Simulation summary

PBEsol gives ordered Mg₀.₅Zn₀.₅O [R3m, #160] (uniaxial [112̄0] strain of -1.5%) a lowest q = 0 optical phonon frequency ν_opt (minus sign if imaginary) of 110.7 cm-1, a κl,avg (300 K) of 41.18 W/m-K, a lattice thermal conductivity perpendicular to the c axis at 300 K of 46.56 W/m-K, a lattice contribution to the c-axis thermal conductivity at 300 K of 30.41 W/m-K and a Tr(κL)/3 at 300 K with zero isotopic mass variance of 44.86 W/m-K.

r2SCAN predicts that HgZn4Se4Te [Imm2] has a ΔEf of -0.65 eV per atom.

sX-LDA gives Bi3SbSe3Te3 [R3m] a calculated E_gap of 0.53 eV.

PBEsol gives LiLuSiCO6 [R3] a ΔEf of -2.39 eV per atom.

LDA gives MgOBr [C2/m, #12] a lowest q = 0 optical phonon frequency ν_opt (minus sign if imaginary) of -207.8 cm-1.

LDA gives Ti2PtNiGe2 [R3m] an average volume per atom of 15.6 A^3/atom.

r2SCAN gives Sn₂NaAgI₆ [R3, #146] an average electron effective mass of 0.46 m0.

PET-OMAD-S (machine-learned potential) gives 8H-SiC [P6₃mc, #186] (uniaxial [11̄00] strain of -3%) an energy relative to the unstrained structure of 12.87 meV per atom and a tension-positive uniaxial stress of -13.28 GPa.

optPBE-vdW predicts that ZnCuHfMg [F4̄3m, #216] has a lowest q = 0 optical phonon frequency ν_opt (minus sign if imaginary) of 127.0 cm-1.

LDA predicts that HfScLaBaO₆ [R3, #146] (remark: doubtful: it includes the strain energy of another functional's geometry) has a ΔEf of -3.68 eV per atom.

optPBE-vdW gives Ti₂LaBaO₆ [P4/mmm, #123] a ΔEf of -3.48 eV per atom.

r2SCAN predicts that Cu₄PdSb [F4̄3m, #216] (remark: without LO-TO splitting) has a highest Γ-point phonon frequency of 326 cm-1.

HISS+SOC gives Ba₈P₄SO [C2/m, #12] an average electron effective mass of 0.27 m0.

r2SCAN gives Ca2InSbO6 [C2/m] (+1.6% biaxial strain in the (100) plane) an energy relative to the unstrained structure of 6.156 meV per atom and an average in-plane stress (σxx + σyy)/2 (tensile > 0) of 4.781 GPa.

HSE06 predicts that hexagonal SnMn₃ has a calculated E_gap of 0.00 eV. Experimentally, SnMn3 (P63/mmc) has a band gap of 0 eV (a metal, no gap).

r2SCAN gives Ga2O3 [Pbcn] (+1% uniaxial strain along [001]) an energy relative to the unstrained structure of 0.856 meV per atom and a tension-positive uniaxial stress of 2.894 GPa.

r2SCAN gives ordered ZnS₀.₂Te₀.₈ [R3m, #160] (remark: without LO-TO splitting) a highest Γ-point phonon frequency of 306 cm-1.

PBEsol gives Ag2Ga2S3Te [C2] a hole effective mass mh* harmonically averaged over directions of 0.247 m0, an arithmetic mean of the Voigt and Reuss shear moduli of 19.21 GPa, a VRH Young's modulus of 52.34 GPa, a ν_VRH of 0.362 and a longitudinal wave speed cL in a polycrystal of 4.116 km s⁻¹.

MACE-MPA-0 (machine-learned potential) gives Sc3Pd2Au [P4/mmm] a single-crystal elastic constant C44 of 40.12 GPa, a ν_VRH of 0.338, a longitudinal wave speed cL in a polycrystal of 4.115 km s⁻¹, a transverse acoustic velocity vT in polycrystalline form of 2.038 km s⁻¹ and a Debye temperature ΘD from the average sound velocity of 256.5 K.

PET-MAD-S 1.6 (machine-learned potential) predicts that SnZnCu₂Se₃Te [Cm, #8] (biaxially strained by +2.4% in the (001) plane) has an energy relative to the unstrained structure of 5.558 meV per atom and an average in-plane stress (σxx + σyy)/2 (tensile > 0) of 1.459 GPa.

PET-OMat-S (machine-learned potential) gives ordered NiIn₀.₂₅Al₀.₇₅ [P4/mmm, #123] an average volume per atom of 12.9 A^3/atom.

LDA predicts that CaZnPb [P63mc] (at 0.5 GPa) has an average volume per atom of 22.6 A^3/atom.

MS2 gives PtRhMoW [Pmmm, #47] (remark: doubtful: it includes the strain energy of another functional's geometry) a ΔEf of -0.26 eV per atom.

PBEsol+SOC gives Ni₂LiIO₆ [R3, #146] a magnetic moment of 0.00 Bohr magnetons per atom.